First-principles data

crystal; system; functional; remark; result
a-Al2O3 with an OH site density of 7.2 sites/nm²; "reaction C4H11O3Si* + H* → Si(nBu)(OH)3 at a full inhibitor layer of butyltrihydroxysilane (bound by Si(nBu)(OH)3 + OH* → SiC4H11O3* + H2O; 3.6 per nm²), 1.11 nm² cell"; transition-state theory on optB88-vdW//r2SCAN+rVV10; "r2SCAN+rVV10 missed its lab check on layers' densities and losses; one patch of a glass that a learned potential made; the slab has a lower form; with estimated vibrations"; "forward Arrhenius activation energy at 250 °C 0.89 eV; log10(k_f/s⁻¹) at 250 °C 4.3; log10 of the reverse rate constant in s⁻¹ at 250 °C 12.2; E_A (Arrhenius) for volatile product desorption at 250 °C 2.16 eV; log10 of the desorption rate constant of the gaseous product in s⁻¹ at 250 °C -1.1"
amorphous Si3N4 with 4.3 NH2 and 4.3 NH per nm²; "reaction C3H8Cl2NSi* + H* → C3H9Cl2NSi at a full inhibitor layer of trichloro(propyl)silane (bound by Si(nPr)Cl3 + H* → SiC3H7Cl2* + HCl; 2.6 per nm²), 1.16 nm² cell"; transition-state theory on ωB97M-V//r2SCAN+rVV10; "r2SCAN+rVV10 missed its lab check on layers' densities and losses; its edge-sharing tetrahedra may be unusually reactive; one patch of a glass that a learned potential made; the slab has a lower form"; "forward Arrhenius activation energy at 250 °C 2.85 eV; log10(k_f/s⁻¹) at 250 °C -14.0"
bare W(110); "reaction PC4H11O3* → PC4H10O2* + HO* at a full inhibitor layer of butylphosphonic acid (bound by BuPO3H2 → PC4H10O3* + ½ H2; 5.4 per nm²), 1.48 nm² cell"; transition-state theory on r2SCAN+rVV10; "this method missed its lab check on layers' densities and losses; an unconfirmed saddle; other bonds change too; the initial surface has a lower form; with estimated vibrations"; "forward Arrhenius activation energy at 250 °C 0.64 eV; log10(A/s⁻¹) for the forward reaction at 250 °C 13.7; log10(k_f/s⁻¹) at 250 °C 7.5; log10 of the forward rate per site in s⁻¹ at 250 °C, ignoring the reverse reaction 7.5"
a-HfO2 with an OH site density of 6.7 sites/nm²; "reaction C5H7O2* + H* → Hacac at a full inhibitor layer of acetylacetone (enol) (bound by Hacac + OH* → C5H7O2* + H2O; 3.3 per nm²), 1.19 nm² cell"; transition-state theory on HSE06-D3(BJ)//r2SCAN+rVV10; "r2SCAN+rVV10 missed its lab check on layers' densities and losses; one patch of a glass that a learned potential made"; "forward Arrhenius activation energy at 250 °C 1.53 eV; log10(k_f/s⁻¹) at 250 °C -1.2; log10 of the reverse rate constant in s⁻¹ at 250 °C 8.1; E_A (Arrhenius) for volatile product desorption at 250 °C 1.45 eV; log10 of the desorption rate constant of the gaseous product in s⁻¹ at 250 °C 4.4"
pristine Mo(110); "reaction C6H13* → C6H12 + H* at a full inhibitor layer of hexanethiol (bound by HexSH → C6H13* + S* + ½ H2; 2.6 per nm²), 1.54 nm² cell"; transition-state theory on rev-vdW-DF2//r2SCAN+rVV10; r2SCAN+rVV10 missed its lab check on layers' densities and losses; "forward Arrhenius activation energy at 250 °C 0.19 eV; log10(k_f/s⁻¹) at 250 °C 11.6; log10 of the reverse rate constant in s⁻¹ at 250 °C 10.8; E_A (Arrhenius) for volatile product desorption at 250 °C 1.14 eV; log10 of the desorption rate constant of the gaseous product in s⁻¹ at 250 °C 7.8"
bare Ru(0001); "reaction CH3O3S* → CH3* + O3S* at a full inhibitor layer of methanesulfonic acid (bound by MeSO3H → CH3SO3* + ½ H2; 5.7 per nm²), 1.57 nm² cell"; transition-state theory on rev-vdW-DF2//r2SCAN+rVV10; r2SCAN+rVV10 missed its lab check on layers' densities and losses; "forward Arrhenius activation energy at 250 °C 1.22 eV; log10(k_f/s⁻¹) at 250 °C 3.2; log10 of the forward rate per site in s⁻¹ at 250 °C, ignoring the reverse reaction 2.9"
pristine Cu(111); "reaction C2H3O2* → CH3* + CO2 at a full inhibitor layer of acetic acid (bound by AcOH → C2H3O2* + ½ H2; 6.7 per nm²), 1.48 nm² cell"; transition-state theory on optB88-vdW//r2SCAN+rVV10; "r2SCAN+rVV10 missed its lab check on layers' densities and losses; a surface atom is also pulled from its site; with estimated vibrations"; "forward Arrhenius activation energy at 250 °C 2.28 eV; log10(k_f/s⁻¹) at 250 °C -8.8; log10 of the reverse rate constant in s⁻¹ at 250 °C 12.0"
hydroxylated monoclinic ZrO2(-111), with 4.5 bridging OH per nm²; "reaction C3H9OSi* + H* → C3H10OSi at a full inhibitor layer of (dimethylamino)trimethylsilane (bound by SiMe3(NMe2) + H* → SiC3H9* + C2H7N; 3.0 per nm²), 1.33 nm² cell"; transition-state theory on ωB97M-V//r2SCAN+rVV10; r2SCAN+rVV10 missed its lab check on layers' densities and losses; "forward Arrhenius activation energy at 250 °C 0.61 eV; log10(k_f/s⁻¹) at 250 °C 6.3; log10 of the reverse rate constant in s⁻¹ at 250 °C 13.0; E_A (Arrhenius) for volatile product desorption at 250 °C 1.44 eV; log10 of the desorption rate constant of the gaseous product in s⁻¹ at 250 °C 5.2"